## K2CuIrH6 (P-3m1), (11-20) surface, 8.4 Å film
HSE06 results
calculated bandgap: 2.42 eV

## La3Ba (No. 123)
HISS results
calculated bandgap: 0.00 eV

## (110) In2PdZr surface (No. 123), 9.1 Å thick
HSE06 results
calculated bandgap: 0.00 eV

## (110) MoW2Nb surface (No. 216), 9.0 Å thick
WC results
calculated bandgap: 0.00 eV

## (001) ZrGe3 surface (No. 63), 7.6 Å thick
HISS results
calculated bandgap: 0.00 eV

## ZrKTe2, (11-20)-oriented film, thickness t ≈ 8 Å (ordered-cell indices), Rb substitution at the outermost K sites
HSEsol results
calculated bandgap: 0.00 eV

## NbSe5 (No. 63), atomically thin sheet, 2-layer stack
HSE06+D3(BJ) results
calculated bandgap: 0.00 eV

## (110) RhTlFr2F6 surface (No. 225), 6.5 Å thick
PBEsol results
calculated bandgap: 1.79 eV

## (010) IrF4 surface (No. 43), 14.3 Å thick
HSE06 results
calculated bandgap: 0.82 eV

## (001) Cr2TeO6 surface (No. 136), 13.7 Å thick
HSE03 results
remark: doubtful: the cell's symmetry or starting geometry may have kept it from a lower structure
calculated bandgap: 2.39 eV

## RuB (P63/mmc), (10-10) surface, 12.3 Å film
HSE12s results
calculated bandgap: 0.00 eV

## Ru3NbTi2, (110)-oriented film, approx. thickness: 9 Å, orientation: {110} (parent cubic basis), substitution: Co for outermost Ru
HISS results
calculated bandgap: 0.00 eV

## (10-10) Al2In3Ti3 surface (No. 189), 19.2 Å thick
r2SCAN results
calculated bandgap: 0.00 eV

## PbMn2Br6 (C2/m)
optB86b-vdW+U results
calculated bandgap: 2.84 eV

## (110) NiFe2Mn surface (No. 99), 3.4 Å thick
HSE06 results
calculated bandgap: 0.00 eV

## Fe2NiSe4, (001)-oriented film, t ≈ 10 Å, outermost Se atoms replaced with S
PBEsol results
calculated bandgap: 0.00 eV

## (110) ZnAuLaCa surface (No. 216), 10.3 Å thick
HISS+SOC results
calculated bandgap: 0.00 eV

## (100) Ga4Sr3 surface (No. 71), 10.7 Å thick
SOGGA results
calculated bandgap: 0.00 eV

## SnGaBiTe (No. 160), atomically thin sheet, 1 monolayer
LDA (VWN) results
remark: doubtful: the gap is so narrow that the bands may be crossed or inverted
calculated bandgap: 0.14 eV

## Pb2AgClBr4 (No. 12)
HSE06 results
calculated bandgap: 3.00 eV

## (100) Mg3SSe2 surface (No. 71), 5.7 Å thick
HSEsol results
calculated bandgap: 1.14 eV

## Al5Rh2Hf (No. 139)
HSE06 results
calculated bandgap: 0.00 eV

## BiCa2SbO7 (No. 74)
TPSSh results
calculated bandgap: 1.94 eV

## PdAs2O6 (P-31m), (11-20) surface, 4.9 Å film
r2SCAN results
calculated bandgap: 1.97 eV